DFT results

Tc3Nb2Ta (P4/mmm) was studied in DFT-r2SCAN, where its Fermi-level density of states g(E_F) in the presence of SOC equals 0.26 per eV per atom. PdTeSe (P21/m) was studied in DFT-r2SCAN, where its Fermi-level density of states g(E_F) in the presence of SOC equals 0.41 per eV per atom.